[HSE06 hybrid DFT] KHgF4 in I4/mcm: calculated electronic band gap = 2.4 eV